We ran TASK on r2SCAN geometries on Si-substituted GaP (F-43m, Ga-site dopant fraction 6.25%, dopant concentration 1.5×10²¹ cm⁻³) (periodic array of neutral dopants, at the undoped r2SCAN lattice, no spin-orbit coupling) (remark: the same calculation in HSE06 missed its lab check; the sampled k-points may miss some valleys) and found that its conductivity effective mass of the undoped host with an equal electron concentration in jellium is 0.395 m0 and its bare plasma energy of the jellium-doped host at the same electron density is 2.32 eV.